Calculated properties

## rock-salt NbC (Fm-3m), Cu substituting for Nb, 1 in 16
r²SCAN results
cell length a: 4.476 Å
⟨d_NN⟩ (dopant site, 6-fold coordination): 2.255 Å
atomic volume change ΔΩ/Ω_0: -0.372 %

## Al3As3InP (R3m), Ti_In, 1 out of 4
r²SCAN results
cell length a: 4.040 Å
unit-cell parameter c: 39.71 Å
⟨d_NN⟩ (dopant site, 4-fold coordination): 2.454 Å
atomic volume change ΔΩ/Ω_0: -0.791 %

## titanium palladium germanide (Ti2Pd9Ge) (P4/mmm), Au_Pd (site 3 of 4), 1 out of 36
r²SCAN results
cell length a: 3.900 Å
unit-cell parameter c: 11.69 Å
⟨d_NN⟩ (dopant site, 12-fold coordination): 2.773 Å
atomic volume change ΔΩ/Ω_0: 0.368 %

## scheelite-type MoO4Sr, Zn_Mo, 1 out of 8
r²SCAN results
cell length a: 5.423 Å
unit-cell parameter c: 12.05 Å
⟨d_NN⟩ (dopant site, 4-fold coordination): 1.918 Å
atomic volume change ΔΩ/Ω_0: 0.976 %

## langasite-type Al3Ca3NbO14Si2, Pb_Al, 1 out of 6
HSE results
cell length a: 8.172 Å
unit-cell parameter c: 4.997 Å
⟨d_NN⟩ (dopant site, 4-fold coordination): 2.177 Å
atomic volume change ΔΩ/Ω_0: 5.419 %

## LaRhSn2 (R-3m)
r²SCAN results
cell length a: 4.496 Å
unit-cell parameter c: 16.85 Å

## RuAl2 intermetallic (I4/mmm), Mn_Al, 1 out of 32
r²SCAN results
cell length a: 3.119 Å
unit-cell parameter c: 8.476 Å
⟨d_NN⟩ (dopant site, 14-fold coordination): 2.802 Å
atomic volume change ΔΩ/Ω_0: 0.159 %

## K2PtCl6-type Br6K2Ru
r²SCAN results
cell length a: 10.32 Å

## Mn2RuZnN (P4/mmm), Mg substituting for Zn, 1 in 8
GGA-PBEsol results
cell length a: 3.770 Å
unit-cell parameter c: 3.999 Å
⟨d_NN⟩ (dopant site, 12-fold coordination): 2.754 Å
atomic volume change ΔΩ/Ω_0: 0.508 %

## europium magnesium antimonide (EuMg2Sb2) (P-3m1), Y_Eu, 1 out of 6
GGA-PBEsol results
cell length a: 4.662 Å
unit-cell parameter c: 7.427 Å
⟨d_NN⟩ (dopant site, 6-fold coordination): 3.179 Å
atomic volume change ΔΩ/Ω_0: -1.337 %

## tin germanide (SnGe7) (Imm2)
r²SCAN results
cell length a: 4.086 Å
cell length b: 26.85 Å
unit-cell parameter c: 7.082 Å

## Sr2Cu3Ga4Ge (P-4m2), Si substituting for Ga (site 1 of 3), 6.25% Si
r²SCAN results
cell length a: 4.226 Å
unit-cell parameter c: 10.64 Å
⟨d_NN⟩ (dopant site, 4-fold coordination): 2.429 Å
atomic volume change ΔΩ/Ω_0: -0.565 %

## cobalt zirconium silicide (Co2ZrSi2) (I4/mmm), Ga_Zr, 1 out of 5
r²SCAN results
cell length a: 3.726 Å
unit-cell parameter c: 9.640 Å
⟨d_NN⟩ (dopant site, 16-fold coordination): 2.988 Å
atomic volume change ΔΩ/Ω_0: 0.747 %

## cubic Hf3N4 (I-43d), Cu_Hf, 1 out of 12
r²SCAN results
cell length a: 6.710 Å
⟨d_NN⟩ (dopant site, 8-fold coordination): 2.358 Å
atomic volume change ΔΩ/Ω_0: 0.131 %

## NiAs-type AlAs (P63/mmc), Cu substituting for Al, 8.33% Cu
r²SCAN results
cell length a: 3.763 Å
unit-cell parameter c: 5.859 Å
⟨d_NN⟩ (dopant site, 6-fold coordination): 2.608 Å
atomic volume change ΔΩ/Ω_0: -0.609 %

## ZrNb2VN4 (Pmm2), Ti substituting for Nb (site 1 of 2), 1 in 8
r²SCAN results
cell length a: 2.975 Å
cell length b: 5.449 Å
unit-cell parameter c: 5.155 Å
⟨d_NN⟩ (dopant site, 6-fold coordination): 2.215 Å
atomic volume change ΔΩ/Ω_0: -0.625 %

## scandium gallium aluminum nitride (Sc2Ga2AlN5) (R3m), Zr_Sc (site 2 of 2), 1 out of 8
r²SCAN results
cell length a: 3.059 Å
unit-cell parameter c: 37.06 Å
⟨d_NN⟩ (dopant site, 6-fold coordination): 2.208 Å
atomic volume change ΔΩ/Ω_0: 0.561 %

## BaSrSi (Pnma), Y substituting for Ba, 1 in 8
r²SCAN results
cell length a: 8.338 Å
cell length b: 5.180 Å
unit-cell parameter c: 9.786 Å
average distance from the dopant site to its nearest neighbor: 2.966 Å
atomic volume change ΔΩ/Ω_0: -2.611 %

## MnAl11Au intermetallic (Cm)
r²SCAN results
cell length a: 10.41 Å
cell length b: 7.405 Å
unit-cell parameter c: 7.378 Å

## calcium zinc oxide (CaZnO2) (P3_121)
HSE results
cell length a: 5.474 Å
unit-cell parameter c: 6.406 Å
ρ_calc: 4.119 g cm⁻³
mean distance to the closest neighbouring atom: 2.018 Å
smallest interatomic separation: 1.928 Å

## Mn3Co4Si (I4/mmm), Zn substituting for Mn (site 1 of 2), 1 in 12
GGA-PBEsol results
cell length a: 3.961 Å
unit-cell parameter c: 11.14 Å
⟨d_NN⟩ (dopant site, 8-fold coordination): 2.435 Å
atomic volume change ΔΩ/Ω_0: -0.102 %

## Sr2Ca6Ir intermetallic (Fm-3m)
r²SCAN results
cell length a: 11.44 Å
ρ_calc: 2.696 g cm⁻³
mean distance to the closest neighbouring atom: 3.051 Å
smallest interatomic separation: 2.767 Å

## SrIr2P2 (P32), Ni substituting for Ir (site 2 of 2), 1 in 18
r²SCAN results
cell length a: 6.717 Å
unit-cell parameter c: 7.099 Å
⟨d_NN⟩ (dopant site, 4-fold coordination): 2.235 Å
atomic volume change ΔΩ/Ω_0: -0.446 %

## Y5AuCu4 (P4/mmm)
r²SCAN results
cell length a: 3.491 Å
unit-cell parameter c: 17.47 Å
ρ_calc: 6.987 g cm⁻³
mean distance to the closest neighbouring atom: 3.013 Å
smallest interatomic separation: 2.997 Å